Crystal, Symmetry, Method, "Optical dielectric constant (real part, 633 nm)", Imaginary permittivity ε″ at 633 nm
CaLa4Sb5, Immm, r²SCAN+rVV10, 5.9, 7.3
Mg3TaPt4, P4/mmm, r2SCAN meta-GGA, -10, 16
Ti6PtGa, Pm-3, r2SCAN meta-GGA, -14, 19
Mg2Ni4Ga3, Cmce, r2SCAN meta-GGA, -8.3, 14
Sr3InO, C2/m, r²SCAN+rVV10, -2.2, 5.7
Zr5CoPt2, Pbam, r2SCAN meta-GGA, -1.5, 20
Sr2Au3Bi, Fmmm, r2SCAN meta-GGA, -3.3, 13
CeCuAsH, P-3m1, r2SCAN meta-GGA, 16, 17
Ag2Al5, R-3m, r2SCAN meta-GGA, -31, 26
Hf6PdSb2, P-62m, r2SCAN meta-GGA, -2.1, 21
LaZnSn, P63/mmc, r2SCAN meta-GGA, 1.0, 13
Ti5Rh4Ir, P4/mmm, r2SCAN meta-GGA, 2.5, 23